First-principles data

According to DFT-r2SCAN, Be-doped Ge (Fd-3m, 6.8×10²⁰ cm⁻³, 1.56 at.% substitutional Be) (periodic array of neutral dopants, at the undoped r2SCAN lattice, conduction band edge taken at L) (remark: not checked against measurements) has a change from spin-orbit coupling in the Fermi level's depth in the band (undoped host with as many holes in rigid bands) of 0.092 eV.
According to r2SCAN on r2SCAN+rVV10 geometries, MoTe2 (2H polytype, P63/mmc) containing 4.1×10²⁰ V atoms per cm³ on 3.12% of its Mo lattice sites (layered bulk, ordered array of neutral dopants, undoped r2SCAN+rVV10 cell) (remark: not checked against measurements) has a change from spin-orbit coupling in the Fermi level's depth in the band (undoped host with as many holes in rigid bands) of -0.017 eV.
At the r2SCAN on r2SCAN+rVV10 geometries level, WSe2 (2H polytype, P63/mmc) containing 5.0×10²⁰ Cl atoms per cm³ on 1.56% of its Se lattice sites (layered bulk, ordered array of neutral dopants, undoped r2SCAN+rVV10 cell) (remark: not checked against measurements) shows a change from spin-orbit coupling in the Fermi level's depth in the band (undoped host with as many electrons in rigid bands) of -0.003 eV.
At the DFT-r2SCAN level, ZnTe (F-43m) with As on 6.25% of the Te sites (1.1×10²¹ cm⁻³) (periodic array of neutral dopants, at the undoped r2SCAN+rVV10 lattice) (remark: not checked against measurements) shows a change from spin-orbit coupling in the Fermi level's depth in the band (undoped host with as many holes in rigid bands) of 0.173 eV.
According to DFT-r2SCAN, SnO2 (P42/mnm) with I on 1.04% of the O sites (5.7×10²⁰ cm⁻³) (periodic array of neutral dopants, at the undoped r2SCAN lattice, site symmetry m) (remark: not checked against measurements; another form is close in energy, and other methods may prefer it) has a change from spin-orbit coupling in the Fermi level's depth in the band (undoped host with as many electrons in rigid bands) of -0.001 eV.
At the DFT-r2SCAN level, anatase TiO2 (I41/amd) with Ta on 6.25% of the Ti sites (1.8×10²¹ cm⁻³) (periodic array of neutral dopants, at the undoped r2SCAN lattice) (remark: not checked against measurements) shows a change from spin-orbit coupling in the Fermi level's depth in the band (undoped host with as many electrons in rigid bands) of 0.000 eV.
According to DFT-r2SCAN, Nb_Zn-doped MgZnO2 (Pmc2_1, 3.12% of Zn sites, 6.6×10^20 cm^-3) (ordered-alloy model, periodic arrangement of neutral dopant atoms, cell size and shape as in the undoped r2SCAN bulk) (remark: not checked against measurements) has a change from spin-orbit coupling in the Fermi level's depth in the band (undoped host with as many electrons in rigid bands) of 0.000 eV.
According to DFT-r2SCAN, F-43m BP with [C_B] = 1.3×10²¹ cm⁻³ (3.12% of B sites) (regularly spaced neutral dopants, constrained to the pristine r2SCAN cell) (remark: not checked against measurements) has a change from spin-orbit coupling in the Fermi level's depth in the band (undoped host with as many electrons in rigid bands) of 0.000 eV.
According to DFT-r2SCAN, GaSb (F-43m) with Se on 3.12% of the Sb sites (5.5×10²⁰ cm⁻³) (periodic array of neutral dopants, at the undoped r2SCAN+rVV10 lattice) (remark: not checked against measurements) has a change from spin-orbit coupling in the Fermi level's depth in the band (undoped host with as many electrons in rigid bands) of -0.003 eV.
According to r2SCAN on r2SCAN+rVV10 geometries, I-doped 2H-WS2 (P63/mmc, 6.25% of S sites substituted, 2.3×10²¹ cm⁻³) (layered bulk, ordered array of neutral dopants, undoped r2SCAN+rVV10 cell) (remark: not checked against measurements) has a change from spin-orbit coupling in the Fermi level's depth in the band (undoped host with as many electrons in rigid bands) of -0.013 eV.
According to DFT-r2SCAN, bulk AlAs (F-43m) in which 3.12% of the aluminum sites are occupied by beryllium (impurity density 6.8×10²⁰ cm⁻³) (regularly spaced neutral dopants, constrained to the pristine r2SCAN cell) (remark: not checked against measurements) has a change from spin-orbit coupling in the Fermi level's depth in the band (undoped host with as many holes in rigid bands) of 0.077 eV.
At the DFT-r2SCAN level, In2O3 (Ia-3) with I on 4.17% of the O sites (1.9×10²¹ cm⁻³) (periodic array of neutral dopants, at the undoped r2SCAN lattice) (remark: not checked against measurements) shows a change from spin-orbit coupling in the Fermi level's depth in the band (undoped host with as many electrons in rigid bands) of -0.002 eV.
According to DFT-r2SCAN, bulk GaAs (F-43m) in which 3.12% of the gallium sites are occupied by calcium (impurity density 6.9×10²⁰ cm⁻³) (regularly spaced neutral dopants, constrained to the pristine r2SCAN cell) (remark: not checked against measurements) has a change from spin-orbit coupling in the Fermi level's depth in the band (undoped host with as many holes in rigid bands) of 0.097 eV.
At the DFT-r2SCAN level, bulk CdTe (F-43m) in which 3.12% of the tellurium sites are occupied by phosphorus (impurity density 4.5×10²⁰ cm⁻³) (ordered array of charge-neutral dopants, undoped lattice constants from r2SCAN+rVV10) (remark: not checked against measurements) shows a change from spin-orbit coupling in the Fermi level's depth in the band (undoped host with as many holes in rigid bands) of 0.107 eV.
According to DFT-r2SCAN, β-Ga2O3 (C2/m) with Re on 8.33% of the Ga sites (3.2×10²¹ cm⁻³) (periodic array of neutral dopants, site beside 6 O, at the undoped r2SCAN lattice) (remark: not checked against measurements; dopant states pin the Fermi level, so the carrier count is an estimate) has a change from spin-orbit coupling in the Fermi level's depth in the band (undoped host with as many electrons in rigid bands) of 0.000 eV.
According to DFT-r2SCAN, ZnSe (F-43m) with In on 1.56% of the Zn sites (3.4×10²⁰ cm⁻³) (periodic array of neutral dopants, at the undoped r2SCAN lattice) (remark: not checked against measurements) has a change from spin-orbit coupling in the Fermi level's depth in the band (undoped host with as many electrons in rigid bands) of 0.003 eV.
At the DFT-r2SCAN level, wurtzite CdS (P63mc) with Cl on 6.25% of the S sites (1.2×10²¹ cm⁻³) (periodic array of neutral dopants, at the undoped r2SCAN+rVV10 lattice) (remark: not checked against measurements) shows a change from spin-orbit coupling in the Fermi level's depth in the band (undoped host with as many electrons in rigid bands) of -0.002 eV.